Calculated properties

r²SCAN predicts that tetragonal Sc2Y2Si2C (I4/mmm) has a ⟨V_Bader⟩(Y) of 17.0 Å3, a ⟨V_Bader⟩(Sc) of 10.5 Å3, a ⟨V_Bader⟩(Si) of 36.4 Å3 and a ⟨V_Bader⟩(C) of 16.1 Å3. r2SCAN+U shifted to the HSE06 gap predicts that monoclinic V2Sc2MgO8 (C2) has a static index of refraction (electronic only) of 1.98, a high-frequency dielectric constant ε∞ of 3.92, a real part of the complex refractive index at 589 nm of 2.04, a birefringence in the long-wavelength limit of 0.114, a birefringence at a wavelength of 589 nm of 0.123 and a νd of 19. r2SCAN+rVV10 gives CrPSeS3 (C2/m) a computed lowest direct bandgap of 1.32 eV. r²SCAN gives orthorhombic Bi2CaO4 (Pnma) a minimum Bi–O interatomic distance of 2.13 angstrom and a minimum Ca–O interatomic distance of 2.42 angstrom.